PET-OMat-S (machine-learned potential) run on ordered Cd0.625Hg0.375S [P3m1, no. 156], P3m1 ordering, 38% unlike pairs finished: enthalpy of formation = -0.5 eV atom⁻¹
PBEsol run on Au3InMn [P21/m, no. 11] finished: enthalpy of formation = -0.1 eV atom⁻¹
PBEsol run on AgAl4CuPt2 [Cmmm, no. 65] finished: enthalpy of formation = -0.6 eV atom⁻¹
HSE06 run on MgCu2SiSSe3 [P1], P1 order with 50% unlike pairs finished: enthalpy of formation = -0.7 eV atom⁻¹
rev-vdW-DF2 run on Se6Sn2Te [P-31m, no. 162] finished: enthalpy of formation = -0.2 eV atom⁻¹
LDA run on Nb5Te2 [I4/mmm, no. 139] (remark: doubtful: it includes the strain energy of another functional's geometry) finished: enthalpy of formation = -0.2 eV atom⁻¹
MACE-MPA-0 (machine-learned potential) run on Co6PtRh [P4/mmm, no. 123] finished: enthalpy of formation = 0.0 eV atom⁻¹
r²SCAN run on Y3Ga2SiGe [Cm] finished: enthalpy of formation = -0.8 eV atom⁻¹